Within WC, MnNiGa2 (P4/mmm) is found to have an orbital magnetic moment of the most magnetic element of 0.030 μB. Within DFT (LDA), L21 MnPd2In (+3% biaxial strain in the (001) plane) is found to have an orbital magnetic moment of the most magnetic element of 0.019 μB, an E_strain of 1.374 meV per atom and an average of the two in-plane principal stresses (tension taken as positive) of 0.099 GPa.